{"compound": "P* on Rh(111)", "system": "P at its most stable site, 1.8 atoms/nm²", "method": "BEEF-vdW on rescaled rev-vdW-DF2 geometries", "remark": "the same calculation in rev-vdW-DF2 missed its lab check on pure metals", "E_ads(P) vs. PH3(g) − 3/2 H2(g) (exothermic if < 0) [eV]": -2.05}